(010)-oriented Ge2Sb2Te5 surface (Cm), film thickness 12.0 Å by r²SCAN -> electron affinity 4.0 eV
SnGe3 (R3m), (11-20) surface, 8.3 Å film, hydrogen-capped by RPBE -> electron affinity 3.6 eV
α-cristobalite SiO2 (P41212), (100) surface, 7.6 Å film by HSE06 -> electron affinity 1.8 eV [experiment: SiO2 (amorphous): electron affinity = 0.9 eV (298 K)]
(010)-oriented KYC4 surface (C2/m), film thickness 3.9 Å by PBE -> electron affinity 2.8 eV
GaAlB2N4 (Cm), (010) surface, 5.7 Å film by PBE -> electron affinity 2.9 eV
(100)-oriented HfO2 surface (P42/nmc), film thickness 7.1 Å by PBE0@PBE -> electron affinity 1.1 eV [experiment: HfO2 (phase not stated): electron affinity = 2.5 eV]
O3I (P-1), sheet, 1-layer by PBE+D3(BJ) -> electron affinity 6.1 eV
MnBi2Te4 (R-3m), sheet, 1 layer by optB88-vdW -> electron affinity 4.0 eV